crystal  space group  system  method  remark  result
amorphous In-Ga-Zn oxide (In:Ga:Zn = 3:1:1)  -  Zn atom (bonded to 5 O; 4.00 Å from the defect) at an O vacancy holding one H (charge +1; as H on metal; the missing O was bonded to 1 In and 2 Ga; nearest metals Ga at 1.9 Å, Ga at 2.2 Å, In at 2.8 Å, In at 3.4 Å and In at 3.5 Å)  HSE06 on r²SCAN geometries  such values missed their lab check; a learned potential made the glass  quadrupole coupling C_Q of ⁶⁷Zn -18.9 MHz
Ir interstitial in a-LaAlO3  -  mean over cells' lowest sites  r²SCAN+rVV10 on r²SCAN geometries  not checked against measurements; a learned potential made the glass  transition level above valence band (+3/+2) 1.07 eV; transition level above valence band (+2/+1) 1.73 eV; transition level above valence band (+1/-1) 2.46 eV
non-crystalline In–Ga–Zn oxide with [In]:[Ga]:[Zn] = 3:2:1  -  Ga atom (neighbours O at 1.85, 1.91, 2.04 and 2.09 Å; H at 1.62 Å; nearest metal In at 3.07 Å; 1.62 Å from the defect) at an O vacancy holding one H (charge -1; as H on metal; the missing O was bonded to 2 In and 1 Ga; nearest metals Ga at 1.9 Å, In at 2.3 Å, In at 2.3 Å, In at 3.3 Å and In at 3.5 Å)  r²SCAN ΔSCF  not checked against measurements; a learned potential made the glass; it may ionize in a larger cell; metals trap two of the electrons, and in HSE06 such forms are almost never as stable as charge +1; without the cell's charged background, about 0.2 eV higher per unit of positive charge  core-level Ga 2p binding-energy shift (relative to its element's mean in the defect-free film) -0.22 eV
HfZrO4  Pc  Sc on Hf's site next to interstitial H, polar orthorhombic phase, Hf and Zr in alternate (001) planes, charge +1, spin 1/2, about C1 symmetry, nucleus: Zr with 7 O at 2.02 to 2.28 Å, 2.28 Å from the atom with the most spin  HSE06  the isotropic part lacks core polarization  axial ⁹¹Zr hyperfine coupling b (A∥ = a + 2b) 0.29 MHz
Cl2 on bare C-type (bixbyite) In2O3(111)  -  coverage 0.56 per nm², intact  rev-vdW-DF2//r²SCAN+rVV10  not checked against measurements; at best metastable, as a reacted form is lower in r2SCAN+rVV10  adsorption energy (negative if bound) -0.55 eV
α-GaN  -  Be-F pair (Be_Ga–F_i), in its lowest form at each charge  HSE06  the pair may not be bound; a charge isn't stable at this strain; not checked against measurements  transition level above the valence band top at +2% biaxial strain in the (001) plane (-1/-2) 1.948 eV
wurtzite AlN  P63mc, #186  Ge-Hf pair (Ge_Al–Hf_Al), in its lowest form at each charge  DD-r²SCAN  not checked against measurements  relaxation volume (charge -1, Fermi level at the valence band top) 15.4 Å³; relaxation volume (charge -1, Fermi level at the conduction band bottom) 8.4 Å³; slope of the formation energy with tensile biaxial strain in the (001) plane (charge -1, Fermi level at the valence band top) -395 meV/%; slope of the formation energy with tensile strain under uniaxial stress along [100] (charge -1, Fermi level at the valence band top, minimum over orientations) -142 meV/%; slope of the formation energy with tensile strain under uniaxial stress along [100] (charge -1, Fermi level at the valence band top, maximum over orientations) -140 meV/%
Si0.5Ge0.5(100) with Si–OH and Ge–H on every dimer, alternating sides along the dimer row  -  surface Si atom (bonded to O, Si and 2 Ge, and to N of the adsorbate; 1.1 Å below the adsorbate-free surface's top heavy atom) beside intact adsorbed Hf(NMe2)4, coverage 0.82 per nm²  r²SCAN ΔSCF on r²SCAN+rVV10 geometries  its lab check passed, but had no case like this; one random arrangement of the alloy; at best metastable, as a reacted form is lower  core-level Si 2p3/2 binding energy (from the vacuum level of the adsorbate-free surface, calibrated to one measured line) 105.05 eV; core-level Si 2p3/2 binding-energy shift (relative to the substrate's own line) 1.42 eV; initial-state part of the Si 2p3/2 shift (relative to the substrate's own line) 1.17 eV; final-state (screening) part of the Si 2p3/2 shift (relative to the substrate's own line) 0.25 eV
alpha-Al2O3  R-3c, #167  Hf-vacancy pair (Hf_Al–V_Al), charge -1, spin 1/2, about C1 symmetry, nucleus: O with 4 Al at 1.86 to 2.02 Å, 2.5 Å from the atom with the most spin  PBEsol on HSE06 geometries  the sign means little, as η is near 1  quadrupole coupling eQVzz/h of ¹⁷O 0.88 MHz
zinc-blende GaP  F-43m  vacancy of P, net spin 1 μB at charge 0 and 0 μB at charge -1  HISS  one charge is never the lowest (negative U); one vibration describes it poorly; such barriers missed their lab check, and real ones can be far lower  classical capture barrier from the configuration-coordinate curves (electron capture at charge 0) 0.18 eV; Marcus capture barrier (electron capture at charge 0) 0.05 eV
tungsten adatom on the silicon/tungsten-terminated (110) face of WSi2 (C11b)  -  ideal cut  r²SCAN + transition-state theory with r²SCAN vibrations  this method missed its lab check on pure metals' adatoms; its lowest form is W on Si's site plus Si adatom; uses lower magnetic states in which it wasn't relaxed; this ideal face wouldn't be stable in equilibrium; may not be converged with the cell's size  log10 of the surface mass-transport diffusivity δD in cm³/s at 100 °C (across [-110], stoichiometric crystal) -65.1; log10 of the surface mass-transport diffusivity δD in cm³/s at 300 °C (across [-110], stoichiometric crystal) -45.8; log10 of the surface mass-transport diffusivity δD in cm³/s at 400 °C (across [-110], stoichiometric crystal) -40.4
encounter complex for gas-phase conversion of CuI and Al(CH3)2Cl into CuCl and Al(CH3)2I by ligand exchange  -  singlet  PBE0-D3(BJ)//ωB97X-D3(BJ)  not checked against measurements  enthalpy at 298 K relative to the separated reactants -126.2 kJ/mol
perovskite-type GdScO3  -  (111) film at 0% biaxial strain, space group P21/c  PBEsol  not checked against measurements; functionals give different space groups  lowest zone-center optical phonon (20-atom cell, no LO-TO splitting) 77 cm-1; highest zone-center optical phonon (20-atom cell, no LO-TO splitting) 652 cm-1
aqueous conversion of [CuI2(H2O)]⁻ (distorted trigonal planar, singlet) to [CuI2(H2O)2]⁻ (tetrahedral, singlet)  -  balanced by liquid water  LC-ωPBE-D3(BJ)/SMD//B3LYP-D4 with no outer waters  not checked against measurements  standard Gibbs energy change at 25 °C 15.8 kJ/mol
Mo3Si  Pm-3n  interstitial V  r²SCAN  not checked against measurements  solution energy (against bulk V) 6.32 eV
iodine-doped ZnSe (F-43m) with a dopant concentration of 6.9×10²⁰ atoms/cm³ (3.12% of the selenium replaced)  -  periodic array of neutral dopants, at the undoped r2SCAN lattice, no spin-orbit coupling  TASK on r²SCAN geometries  not checked against measurements  dopant scattering potential for electrons (rms matrix element times cell volume, between states 0.55 Å⁻¹ apart and 1.38 eV from the band edge) 28 eV Å³
H-terminated Ge(100)-(2×1), one H per dimer atom, after substituting F for 4.7 H per nm²  -  1.28 nm² cell  r²SCAN+rVV10  from a provisional projection  mean ICOHP of the intact back bonds to Ge before the modification (surface Ge bonded to 1 F of the added atoms) -5.08 eV; mean ICOHP of the intact back bonds to Ge after the modification (surface Ge bonded to 1 F of the added atoms) -5.14 eV
α-cristobalite SiO2(101) with 4.9 single silanols per nm²  -  band of the Si-O stretch of O bonded to Ru and Si (one mode per cell) at the reacting site after the step O-Ru(C5H5)(CO)2* + H2O → O-Ru(OH)(CO)2* + CpH (earlier: RuCpEt(CO)2 binds at O-H and loses Et as C2H6), 1.6 nm² cell  rev-vdW-DF2  the product may have lower forms  mean length of the stretching bonds 1.611 Å
Si2N2O  -  N PKA, sinoite structure, axes c < b < a, bonded to 3 Si, 200-atom cell at 0 K, kicked along [0.71 -0.33 1], 32° from pointing at a bonded neighbour, on a line that passes 0.9 Å from the Si atom 1.4 Å ahead, one trajectory after a recoil of 29.7 eV  r²SCAN molecular dynamics  -  potential energy over the perfect crystal's (at 26.31 fs) 16.78 eV; potential energy over the perfect crystal's (at 38.43 fs) 20.00 eV; potential energy over the perfect crystal's (at 57.6 fs) 21.16 eV; potential energy over the perfect crystal's (at 87.22 fs) 19.09 eV; potential energy over the perfect crystal's (at 132.2 fs) 18.71 eV; potential energy over the perfect crystal's (at 196.45 fs) 17.05 eV
ordered GeSe0.75S0.25  P-1, #2  Pt-for-Ge substitution, an ordered alloy, on the 2i site with 1 S + 2 Se neighbours at a mean 2.53 Å  r²SCAN+rVV10  -  distance from the Pt atom to its nearest neighbour, S (charge +1) 2.49 Å; displacement of the Pt atom from the lattice site (charge +1) 0.94 Å; distance from the Pt atom to its nearest neighbour, S (charge 0) 2.39 Å; displacement of the Pt atom from the lattice site (charge 0) 1.38 Å; distance from the Pt atom to its nearest neighbour, Se (charge -2) 2.47 Å; displacement of the Pt atom from the lattice site (charge -2) 0.97 Å
β-Si3N4(0001) with 6.0 NH2 and 6.0 NH per nm²  -  band of the bend of CH bonded to two C (the 9th highest in wavenumber of 9 such; one mode per cell) at the reacting site after the step N-H* + SiPh(OMe)3 → N-SiPh(OMe)2* + MeOH, 1.5 nm² cell  PBEsol  not checked against measurements; the product may have lower forms; rough, from few k-points  infrared intensity (per cell, summed over both in-plane directions) 18 km/mol
SiO2 film on the Si(111) substrate  -  Si atom (bonded to 4 Si at 2.31 to 2.35 Å; 4.0 Å from the defect's centre; 4.2 Å into the Si from the interface) at a Si vacancy (charge -1; spin moment 1 μB; 0.9 Å into the Si from the interface) in a stack  PBEsol ΔSCF on HSE06 geometries  atoms' shifts narrowly missed their lab check; one small model of the interface; the mean of any spin-split line; the carrier is trapped on other atoms nearby; the frozen core made Si's shifts 12% too large in test molecules; not converged with the cell's size  core-level Si 2p binding-energy shift (relative to the mean line inside the Si without the defect) -0.49 eV
Al(CH3CH(CH2)CH3)Cl2(ads) on NiAl(100) with outermost Al layer  -  -  rev-vdW-DF2  -  zero-point energy change on adsorption 0 eV; net Bader charge on the adsorbate -1.32 e; work function change on adsorption (one adsorbate per 1.0 nm²) -0.10 eV; highest harmonic wavenumber of the adsorbate 3000 cm-1
Mo  Im-3m, #229  periodically ordered alloy containing 1 Cr_Mo per 16 Mo lattice sites, neutral Mo15Cr cell of symmetry Pm-3m  RPBE  -  mean lattice constant a (of the host's cell) 3.160 Å
W  Im-3m, #229  free-standing (110) slab, 1.12 nm thick,, 5 atomic layers, with 7 O atoms/nm² adsorbed in an ordered layer on the top face, 300 K, current along [1-1-1], by projection on atomic spheres  r²SCAN  -  share of the ballistic conductance (on the adsorbed O) 1.6 %; share of the ballistic conductance (layer 1 from the top) 22.6 %; share of the ballistic conductance (layer 2 from the top) 13.7 %; share of the ballistic conductance (layer 3 from the top) 14.7 %; share of the ballistic conductance (layer 4 from the top) 13.9 %; share of the ballistic conductance (layer 5 from the top) 33.6 %
As2Se3 glass  -  reaction As-As + HF → As-F + H-As of one molecule with one As-As bond, at one 2.46 Å bond picked as typical, with the attacked As bonded to 2 Se and 1 As, and the leaving As to 2 Se and 1 As at angles of 88° and 105° to the bond  transition-state theory on r²SCAN+rVV10  not checked against measurements; a learned potential made the glass; may be several orders of magnitude too high; the highest of 2 saddles; no tunnelling or back reaction  log10 of the rate constant in s⁻¹ (once the molecule is beside the bond, 25 °C) -19.2; log10 of the rate per bond in s⁻¹ (in equilibrium with the gas at 1 bar, 25 °C) -19.3
gaseous Co(CO)2(NO)(PMe3)⁻  -  doublet, anion of: dicarbonyl(nitrosyl)(trimethylphosphine)cobalt  ωB97X-D3(BJ)  -  shortest Co-C distance (center to ligand) 1.760 Å; longest Co-C distance (center to ligand) 1.770 Å; Co-N distance 1.823 Å; Co-P distance 2.138 Å; C-Co-C angle 106 degrees; smallest C-Co-N angle 115 degrees
hexagonal La2O3  P-3m1  Y on La's site next to a vacancy of O, charge +1, spin 1/2, on the O site with 6 La at a mean 2.73 Å, about Cs symmetry, nucleus: Y with 6 O at 2.19 to 2.61 Å, part of the defect, 3.97 Å from the atom with the most spin  HSE06  -  net spin on the atom (in its Voronoi cell) 0.106 electrons; net s spin on the atom (in its PAW sphere) 0.004 electrons; net p spin on the atom (in its PAW sphere) 0.017 electrons; net d spin on the atom (in its PAW sphere) 0.024 electrons; net f spin on the atom (in its PAW sphere) 0.002 electrons
cubic Y2O3  Ia-3  Ca on Y's site next to F on O's site, charge -1, spin 1/2, on the Y site with 6 O at a mean 2.28 Å, about C1 symmetry, nucleus: Y with 6 O at 2.24 to 2.38 Å, 3.82 Å from the atom with the most spin  HSE06  hardly checked against measurements for such a metal; the orbital term is left out, and may be large; the isotropic part lacks core polarization  principal ⁸⁹Y hyperfine value (smallest in size) -20.7 MHz; principal ⁸⁹Y hyperfine value (middle in size) -21.9 MHz; principal ⁸⁹Y hyperfine value (largest in size) -29.6 MHz
NbSi2  P6222, #180  Cd diffusion via vacancies, on Si's site, paired with a vacancy of Si  PBEsol on r²SCAN geometries  not checked against measurements  solute-vacancy binding energy (positive if they attract) 0.21 eV
shorted metal-ferroelectric-metal structure of Pca2_1 ZrO2(001) with Ti-terminated TiN(111) as top and bottom electrodes  -  8 cation planes thick, rock-salt TiN strained to fit the film, abrupt single-domain model, polarization counted from cubic fluorite, with 1 O added for each outermost cation at its top interface, polarized toward the top interface  PBEsol on r²SCAN+rVV10 geometries  not checked against measurements  out-of-plane electric field in the film (negative if it opposes the polarization) 1.2 MV/cm
N_O-F complex near the a-SiO2/a-InGaZnO4 interface  -  1.3 Å into the amorphous InGaZnO4 from interface 1  HSE06  one site in one model; its depth differs with its charge; this method missed its lab check  isotropic N-14 hyperfine coupling of the atom with the most spin (charge state +1) 27.4 MHz